Simulation summary

Q: What does r2SCAN+rVV10 give for a free-standing (111) slab of polar orthorhombic (Pca21) Hf0.5Zr0.5O2 with 3 cation layers (polar axis c, Hf and Zr in alternate planes, with 4 H2O taken up on each face and 1 × (H⁺ taken off on the positive face and H⁺ added on the negative face) per 45 Å² cell) (remark: not checked against measurements)?
A: The surface stress along the cell's 7.14 Å edge (positive if tensile) is 0.86 N/m, the surface stress perpendicular to the cell's 7.14 Å edge (positive if tensile) is 0.85 N/m and the magnitude of the shear surface stress along the cell's 7.14 Å edge is 0.02 N/m.